Task: estimate the r²SCAN+rVV10 result for the reaction [C7H7N]H* + Ru(EtCp)2 → [C7H7N]Ru(EtCp)* + EtCpH (Ru(EtCp)2 = bis(ethylcyclopentadienyl)ruthenium) at a full inhibitor layer of p-toluidine (bound by toluidine → C7H8N* + ½ H2; 1.9 per nm²) on bare Ru(0001) (1.57 nm² cell) (remark: not checked against measurements).
Answer: apparent barrier (transition state vs. separated reactants) 2.23 eV, E_a from the adsorbed state 3.11 eV, reaction energy from the separated reactants to the adsorbed products 2.16 eV and ΔE_r for non-interacting reactants going to non-interacting products 1.79 eV

Task: estimate the HSE06-D3(BJ)//r²SCAN+rVV10 result for the reaction [C6H5O]* + MoCl5 → Cl* + [C6H5O]MoCl4 at a full inhibitor layer of phenol (bound by phenol + OH* → C6H5O* + H2O; 4.1 per nm²), less one molecule per cell, on amorphous SiO2 with 4.1×10¹⁴ OH/cm² (A = 1.45 nm² per cell) (remark: not checked against measurements; an unconfirmed saddle; one patch of a glass that a learned potential made; the slab has a lower form).
Answer: apparent barrier (transition state vs. separated reactants) 0.86 eV and E_a from the adsorbed state 1.67 eV

Q: What does r²SCAN+rVV10 give for the reaction MoCl5 → MoCl5* (in which the surface's Si-Si bond parts) on Si(100)-(2×1) surface with one NH2 and one H per dimer and all NH2 groups aligned on one side of the row (A = 1.18 nm² per cell) (remark: not checked against measurements; other bonds change too)?
A: The reaction energy from the separated reactants to the adsorbed products is -1.59 eV.

Q: What does r²SCAN+rVV10 give for the reaction O-H* + Hf(NEtMe)4 → O-Hf(NEtMe)3* + HNEtMe (Hf(NEtMe)4 = tetrakis(ethylmethylamido)hafnium) on amorphous HfO2 with 6.7×10¹⁴ OH/cm² (A = 1.19 nm² per cell) (remark: this method missed its lab check on barriers; crowded by its periodic images; includes a rearrangement of the surface; one patch of a glass that a learned potential made)?
A: The E_a from the adsorbed state is 0.04 eV.

Q: What does ωB97M-V//r²SCAN+rVV10 give for the reaction CCTBA → Co2(CO)5(C6H10)* + CO (CCTBA = dicobalt hexacarbonyl tert-butylacetylene) on amorphous Si3N4 with surface densities of 4.3 NH2 and 4.3 NH per nm² (A = 1.16 nm² per cell) (remark: r2SCAN+rVV10 missed its lab check on barriers; its edge-sharing tetrahedra may be unusually reactive; its electronic state is in doubt; one patch of a glass that a learned potential made; the reference surface relaxed to a lower form; the slab has a lower form)?
A: The apparent barrier (transition state vs. separated reactants) is 0.23 eV.

Q: What does transition-state theory on rev-vdW-DF2//r²SCAN+rVV10 give for the reaction [C5H7O2]* + Mo(CO)6 → [C5H7O2]Mo(CO)5* + CO at a full inhibitor layer of acetylacetone (enol) (bound by Hacac → C5H7O2* + ½ H2; 3.4 per nm²), less one molecule per cell, on bare TiN(100) (1.78 nm² cell, gas at 10 Pa) (remark: not checked against measurements; from a constrained structure, not a true saddle; with estimated vibrations)?
A: The log k (base 10, k in s⁻¹) for the surface reaction from the adsorbed state at 250 °C is -11.8.

Task: estimate the optB88-vdW//r²SCAN+rVV10 result for bis(ethylcyclopentadienyl)ruthenium adsorbed on a full inhibitor layer of (dimethylamino)trimethylsilane (bound by SiMe3(NMe2) → SiC3H9* + C2H6N*; 1.2 per nm²), less one molecule per cell, on tungsten (110) surface with an ordered (2×1) oxygen adlayer in three-fold hollows at half-monolayer coverage (A = 1.70 nm² per cell) (remark: not checked against measurements).
Answer: energy change on adsorption of the intact molecule (negative if bound) -1.33 eV

Task: estimate the transition-state theory on r²SCAN+rVV10 result for bis(ethylcyclopentadienyl)ruthenium adsorbed on a full inhibitor layer of 3-hexyne (bound by hexyne + H* → C6H11*; 2.7 per nm²) on a-MoO3 surface (4.1 OH nm⁻²) representing the native oxide of molybdenum (A = 1.46 nm² per cell) (remark: not checked against measurements; one patch of a glass that a learned potential made; with estimated vibrations).
Answer: Arrhenius activation energy E_a,des for desorption of the intact molecule, T = 250 °C 0.57 eV, log10 of the pre-exponential factor for molecular desorption in s⁻¹ at 250 °C 18.2, log10 of the rate constant for non-dissociative desorption in s⁻¹ at 150 °C 11.4 and log10 of the rate constant for non-dissociative desorption in s⁻¹ at 250 °C 12.8